Simulation summary

At the r2SCAN and HSE06 level, ZnMnCr4Se8 (F-43m) (remark: signs depend on the cell's orientation) shows a piezoelectric constant e14 of 0.03 C m⁻².

At the r²SCAN level, NaAlP2S6 (Fdd2) (remark: signs depend on the cell's orientation) shows a piezoelectric constant e15 of -0.06 C m⁻², a piezoelectric constant e24 of 0.07 C m⁻², a piezoelectric constant e31 of -0.07 C m⁻², a piezoelectric constant e32 of 0.06 C m⁻² and a piezoelectric constant e33 of 0.10 C m⁻².

At the r²SCAN level, ordered Ga0.5Al0.5P (I-42d) (remark: signs depend on the cell's orientation) shows a piezoelectric constant e14 of -0.07 C m⁻² and a piezoelectric constant e36 of -0.07 C m⁻².

According to r²SCAN, kurgantaite (SrCaB5O9Cl·H2O) (remark: signs depend on the cell's orientation) has a piezoelectric constant e11 of 0.31 C m⁻², a piezoelectric constant e12 of 0.04 C m⁻², a piezoelectric constant e13 of 0.24 C m⁻², a piezoelectric constant e14 of -0.16 C m⁻², a piezoelectric constant e15 of -0.06 C m⁻² and a piezoelectric constant e16 of -0.14 C m⁻².

At the r2SCAN+rVV10 and r2SCAN level, POF (P2_1) (remark: signs depend on the cell's orientation) shows a piezoelectric constant e14 of 0.09 C m⁻², a piezoelectric constant e16 of -0.01 C m⁻², a piezoelectric constant e21 of 0.03 C m⁻², a piezoelectric constant e22 of 0.06 C m⁻², a piezoelectric constant e23 of -0.08 C m⁻² and a piezoelectric constant e25 of 0.07 C m⁻².

At the r2SCAN+rVV10 and r2SCAN level, SnHPO3 (Cc) (remark: signs depend on the cell's orientation) shows a piezoelectric constant e11 of 0.38 C m⁻², a piezoelectric constant e12 of -0.01 C m⁻², a piezoelectric constant e13 of 0.26 C m⁻², a piezoelectric constant e15 of 0.01 C m⁻², a piezoelectric constant e24 of 0.21 C m⁻² and a piezoelectric constant e26 of -0.38 C m⁻².

At the r2SCAN+rVV10 and r2SCAN level, Ag2InAlSe4 (I-4) (remark: signs depend on the cell's orientation) shows a piezoelectric constant e14 of 0.33 C m⁻², a piezoelectric constant e15 of -0.01 C m⁻², a piezoelectric constant e31 of -0.03 C m⁻² and a piezoelectric constant e36 of 0.15 C m⁻².

According to r²SCAN, Bi6HfO8(PO4)2 (C2) (remark: signs depend on the cell's orientation) has a piezoelectric constant e14 of 0.19 C m⁻², a piezoelectric constant e16 of 0.14 C m⁻², a piezoelectric constant e21 of 1.09 C m⁻², a piezoelectric constant e22 of 1.93 C m⁻², a piezoelectric constant e23 of 0.82 C m⁻² and a piezoelectric constant e25 of -0.45 C m⁻².

According to r2SCAN+U and HSE06, CrTaO4 (I4_1md) (remark: signs depend on the cell's orientation) has a piezoelectric constant e15 of -0.48 C m⁻², a piezoelectric constant e31 of 0.17 C m⁻² and a piezoelectric constant e33 of -0.36 C m⁻².

According to r²SCAN, Sr2Ag2TeSeF2 (P4mm) (remark: signs depend on the cell's orientation) has a piezoelectric constant e15 of -0.02 C m⁻², a piezoelectric constant e31 of -0.03 C m⁻² and a piezoelectric constant e33 of 0.03 C m⁻².

According to r²SCAN, Ag2InAsS4 (P1) (remark: signs depend on the cell's orientation) has a piezoelectric constant e21 of 0.46 C m⁻², a piezoelectric constant e22 of 0.70 C m⁻², a piezoelectric constant e23 of 0.46 C m⁻², a piezoelectric constant e24 of -0.34 C m⁻², a piezoelectric constant e25 of 0.15 C m⁻² and a piezoelectric constant e26 of 0.01 C m⁻².

At the r²SCAN level, Bi2OS2 (Cmc21) (remark: signs depend on the cell's orientation) shows a piezoelectric constant e15 of -1.06 C m⁻², a piezoelectric constant e24 of 0.59 C m⁻², a piezoelectric constant e31 of -0.78 C m⁻², a piezoelectric constant e32 of 0.10 C m⁻² and a piezoelectric constant e33 of -1.33 C m⁻².

At the r2SCAN+U and HSE06 level, MoO(PO4) (Cc) (remark: signs depend on the cell's orientation) shows a piezoelectric constant e11 of -0.03 C m⁻², a piezoelectric constant e12 of -0.03 C m⁻², a piezoelectric constant e13 of 0.66 C m⁻², a piezoelectric constant e15 of 0.62 C m⁻², a piezoelectric constant e24 of -0.01 C m⁻² and a piezoelectric constant e26 of -0.01 C m⁻².

At the r²SCAN level, La3AuGeS7 (P63) (remark: signs depend on the cell's orientation) shows a piezoelectric constant e14 of -0.08 C m⁻², a piezoelectric constant e15 of -0.22 C m⁻², a piezoelectric constant e31 of -0.40 C m⁻² and a piezoelectric constant e33 of 0.50 C m⁻².

According to r²SCAN, MgS (R3m) (remark: signs depend on the cell's orientation) has a piezoelectric constant e15 of -0.18 C m⁻², a piezoelectric constant e22 of 0.09 C m⁻², a piezoelectric constant e31 of -0.23 C m⁻² and a piezoelectric constant e33 of 0.51 C m⁻².

At the r²SCAN level, La4O4SeS2 (Amm2) (remark: signs depend on the cell's orientation) shows a piezoelectric constant e15 of 0.66 C m⁻², a piezoelectric constant e24 of -0.06 C m⁻², a piezoelectric constant e31 of 0.10 C m⁻², a piezoelectric constant e32 of -0.03 C m⁻² and a piezoelectric constant e33 of -0.01 C m⁻².